Crystal  Space group  System  Method  Remark  ⁶³Cu NQCC (eQV_zz/h) [MHz]
monoclinic HfO2  P21/c  C on O's site next to interstitial Cu, charge 0, spin 1/2, on the O site with 4 Hf at a mean 2.20 Å, about C1 symmetry, nucleus: Cu with 1 C at 1.87 Å, 2 O at 1.91 to 1.98 Å and 3 Hf at 2.59 to 2.72 Å, part of the defect, 1.87 Å from the atom with the most spin  DD-PBE0 on HSE06 geometries  not checked against measurements; the sign means little, as η is near 1  47.9